First-principles data

[r²SCAN+rVV10] CoCp(CO)2 adsorbed on α-cristobalite SiO2(101) with 4.9 single silanols per nm², adsorbed without dissociation, 0.61/nm² (remark: this method missed its lab check): adsorption energy (negative if bound) = -0.81 eV
[r²SCAN+rVV10//rev-vdW-DF2] Si2H6 on Rh(111) with 6.0 preadsorbed Cl atoms per nm², cell cross-section 1.01 nm^2 (remark: the same calculation in rev-vdW-DF2 missed its lab check on clean surfaces; it may split as it lands; the slab's lower magnetic state isn't used): adsorption energy (negative if bound) = -0.37 eV
[r²SCAN+rVV10] atomic Cl adsorbed on hydroxylated monoclinic HfO2(-111), with 2.3 terminal OH and 2.3 bridging OH per nm², coverage of 0.76 × 10¹⁴ cm⁻² (remark: not checked against measurements): adsorption energy (negative if bound) = -1.39 eV, adsorption energy (against half a free Cl2 molecule) = -0.08 eV
[rev-vdW-DF2] H2O adsorbed on an aluminum-terminated RuAl(100) slab precovered with 20.5 oxygen atoms per nm², cell cross-section 1.07 nm^2 (remark: this method missed its lab check on clean surfaces; the surface itself rearranges; the layer has a lower arrangement that the search missed; may include a further rebuilding of the surface): adsorption energy (negative if bound) = -1.25 eV, change in adsorption energy from the clean surface (positive if weaker) = -0.65 eV
[vdW-DF2] Co2(CO)8 adsorbed on a bare CoSi2(111) slab with a Si-Co-Si surface trilayer, adsorbed without dissociation, 0.91/nm² (remark: not checked against measurements; at best metastable, as a reacted form is lower in r2SCAN+rVV10): adsorption energy (negative if bound) = 0.08 eV
[rev-vdW-DF2] Al[iPrNC(CH3)NiPr]I2 on the (110) face of CoAl exposing both Al and Co atoms, iPr-amd: N,N'-diisopropylacetamidinate (remark: this method missed its lab check; an adsorbate has partly split): adsorption energy (negative if bound) = -3.61 eV, formation energy (against Al(s), CH4(g), NH3(g), HI(g) and H2(g)) = -0.36 eV
[r²SCAN+rVV10] NH2 on Ru(0001)-(1×1)-H with H in fcc hollow sites, adsorbed without dissociation, 0.99/nm² (remark: not checked against measurements; at best metastable, as a reacted form is lower in r2SCAN+rVV10; a bond of the surface opens): adsorption energy (negative if bound) = -2.07 eV
[RPBE-D3//r²SCAN+rVV10] SiH4 adsorbate on hydroxylated α-phase Al2O3(1-102) with surface densities of 4.1 nm⁻² terminal OH and 4.1 nm⁻² bridging OH, adsorbed without dissociation, 0.82/nm² (remark: not checked against measurements): adsorption energy (negative if bound) = -0.46 eV
[rev-vdW-DF2] H2O on clean Re(0001), adsorbed without dissociation, 0.95/nm² (remark: the same calculation in r2SCAN+rVV10 missed its lab check): adsorption energy (negative if bound) = -0.58 eV
[RPBE//rev-vdW-DF2] SiH4 adsorbate on Ni-terminated δ-Ni2Si(100) (lattice axes b < a < c) (remark: the same calculation in rev-vdW-DF2 missed its lab check): adsorption energy (negative if bound) = -1.10 eV
[HSE06-D3//r²SCAN+rVV10] CH3/Si(100)-p(2×2), clean surface with buckled dimers, adsorbed without dissociation, 0.85/nm² (remark: the same calculation in r2SCAN+rVV10 missed its lab check): adsorption energy (negative if bound) = -3.19 eV
[rev-vdW-DF2] TiCl4 adsorbed on the Mo(110)(2×1)-O surface with O in threefold hollows at 1/2 ML, adsorbed without dissociation, 0.89/nm² (remark: not checked against measurements; partly dissociated, with a bond stretched by over 18%; at best metastable, as a reacted form is lower in r2SCAN+rVV10): adsorption energy (negative if bound) = -1.75 eV
[r²SCAN+rVV10//rev-vdW-DF2] CH3CHCHC(CH3)O adsorbed on CoSi(100) exposing both Co and Si atoms (remark: the same calculation in rev-vdW-DF2 missed its lab check; the slab's lower magnetic state isn't used): adsorption energy (negative if bound) = -2.44 eV, formation energy (against CH4(g), H2O(g) and H2(g)) = 3.64 eV
[ωB97M-V//r²SCAN+rVV10] Br2 on H-terminated Si0.5Ge0.5(100)-(2×1), with one H per dimer atom, adsorbed without dissociation, 0.82/nm² (remark: not checked against measurements; one random arrangement of the alloy; at best metastable, as a reacted form is lower in r2SCAN+rVV10): adsorption energy (negative if bound) = -0.19 eV
[HSE06-D3//r²SCAN+rVV10] atomic N adsorbed on fluorinated monoclinic ZrO2(-111), with 18.0 F per nm², coverage of 0.75 × 10¹⁴ cm⁻² (remark: not checked against measurements; distant slab atoms move, so it may depend on the cell's size; the surface is metastable, as it has a lower form; a bond of the surface opens): adsorption energy (negative if bound) = -0.69 eV, adsorption energy (against half a free N2 molecule) = 4.21 eV
[rev-vdW-DF2] CpH adsorbed on Mo/Si-terminated tetragonal MoSi2(110) (remark: this method missed its lab check): adsorption energy (negative if bound) = -1.79 eV, formation energy (against CH4(g) and H2(g)) = 4.21 eV
[rev-vdW-DF2] AlCpCl2 adsorbed on Al/Rh-terminated RhAl(110) (remark: this method missed its lab check): adsorption energy (negative if bound) = -2.69 eV, formation energy (against Al(s), CH4(g), HCl(g) and H2(g)) = 0.96 eV
[r²SCAN+rVV10] HF on the bare (001) surface of TiSi2 in the C54 structure, adsorbed without dissociation, 0.64/nm² (remark: not checked against measurements; the thin slab distorts; the surface is metastable, as it has a lower form): adsorption energy (negative if bound) = -0.73 eV
[RPBE//rev-vdW-DF2] NbCp(CO)4 adsorbed on Si-terminated NbSi2(10-12) precovered with 15.6 Nb per nm², 2.05 nm² cell (remark: the same calculation in rev-vdW-DF2 missed its lab check on clean surfaces; the surface itself rearranges; it may split as it lands): adsorption energy (negative if bound) = -5.83 eV
[r²SCAN+rVV10//rev-vdW-DF2] H2 on Ni(111) (remark: the same calculation in rev-vdW-DF2 missed its lab check): adsorption energy (negative if bound) = -0.35 eV
[HSE06-D3//r²SCAN+rVV10] adsorbed SiH2Cl2 on 4H-SiC(0001):OH with every surface Si site bearing one OH, adsorbed without dissociation, 1.02/nm² (remark: not checked against measurements; an idealized termination): adsorption energy (negative if bound) = -0.38 eV
[rev-vdW-DF2//r²SCAN+rVV10] AlCl3 adsorbed on fluorinated bixbyite Y2O3(111) with 9.3 F per nm², adsorbed without dissociation, 0.52/nm² (remark: not checked against measurements; one of several forms of this termination; counts from the monomer, though the vapour can be largely dimers): adsorption energy (negative if bound) = -2.83 eV
[rev-vdW-DF2] SiH4 on clean Au(111), adsorbed without dissociation, 0.86/nm² (remark: the same calculation in r2SCAN+rVV10 missed its lab check; the real surface's reconstruction is left out): adsorption energy (negative if bound) = -0.24 eV
[r²SCAN+rVV10] Hf(OtBu)4 adsorbed on bare TiN(100), coverage 0.56 per nm², intact (remark: this method missed its lab check): adsorption energy (negative if bound) = -3.72 eV
[RPBE-D3//r²SCAN+rVV10] EtOH adsorbed on hydroxylated rutile SnO2(110), with 4.7 terminal OH and 4.7 bridging OH per nm², adsorbed without dissociation, 0.78/nm² (remark: not checked against measurements; depends on the slab's thickness): adsorption energy (negative if bound) = -0.63 eV
[HSE06-D3//r²SCAN+rVV10] HF adsorbed on bare anatase TiO2(101), coverage 0.86 per nm², intact (remark: not checked against measurements): adsorption energy (negative if bound) = -0.56 eV
[r²SCAN+rVV10//rev-vdW-DF2] POF3 on Ir(111) (remark: the same calculation in rev-vdW-DF2 missed its lab check): adsorption energy (negative if bound) = -0.63 eV, formation energy (against H2O(g), PH3(g), HF(g) and H2(g)) = -2.67 eV
[r²SCAN+rVV10//rev-vdW-DF2] vtms adsorbed on Cu(111), vtms: vinyltrimethylsilane, SiC5H12 (remark: the same calculation in rev-vdW-DF2 missed its lab check): adsorption energy (negative if bound) = -0.90 eV, formation energy (against CH4(g), SiH4(g) and H2(g)) = 2.57 eV
[rev-vdW-DF2] NMe3 adsorbed on bare W(110), adsorbed without dissociation, 0.88/nm² (remark: the same calculation in r2SCAN+rVV10 missed its lab check): adsorption energy (negative if bound) = -1.23 eV
[r²SCAN+rVV10] EtSH adsorbed on bare wurtzite ZnO(10-10), adsorbed without dissociation, 0.75/nm² (remark: not checked against measurements; at best metastable, as a reacted form is lower in r2SCAN+rVV10): adsorption energy (negative if bound) = -1.25 eV
[HSE06-D3//r²SCAN+rVV10] CO on free-standing single-layer h-BN, adsorbed without dissociation, 0.74/nm² (remark: not checked against measurements): adsorption energy (negative if bound) = -0.13 eV
[RPBE-D3//r²SCAN+rVV10] AlMe3 adsorbed on a free monolayer of MoS2, with one top S in 16 missing, adsorbed without dissociation, 0.72/nm² (remark: not checked against measurements; counts from the monomer, though the vapour can be largely dimers): adsorption energy (negative if bound) = -0.70 eV